First-principles data

Within LDA, tetragonal TiMo<sub>3</sub> (space group P4/nmm) (remark: doubtful) is found to have a density of states within about 0.2 eV of the Fermi level of 0.623 states/eV per atom.
orthorhombic Rh<sub>2</sub>AuZn<sub>3</sub> (space group Cmmm) was studied in revTPSS, where its density of states within about 0.2 eV of the Fermi level equals 0.201 states/eV per atom.
Within HISS, CaPtSiGe2 (space group I4mm) (-1.2% biaxial strain in the (110) plane) is found to have a density of states within about 0.2 eV of the Fermi level of 0.249 states/eV per atom, an energy relative to the unstrained cell of 2.976 meV/atom and a mean in-plane stress, positive in tension of -1.994 GPa.
Within HSE06, tetragonal NiCo<sub>2</sub>In<sub>3</sub> (space group P4/mmm) is found to have a density of states within about 0.2 eV of the Fermi level of 0.256 states/eV per atom, a spin polarisation near the Fermi level of -23.11 % and a largest spin moment on one atom of 1.899 μB.